First-principles data

## LiAlMo2O8 (space group P-1, No. 2), vanadium-on-Mo substitution (site 1 of 2), substitution level 1/8
HSE06 results
computed width of the largest electronic gap close to EF: 2.779 eV
computed HOMO-LUMO gap: 2.294 eV
net magnetic moment of the simulation cell (spin only): 1 μB
largest single-site spin moment (m_max): 0.771 μB

## HfZrPtSe6 (space group Cm, No. 8)
vdW-DF-C09 results
computed width of the largest electronic gap close to EF: 0.656 eV
computed HOMO-LUMO gap: 0.656 eV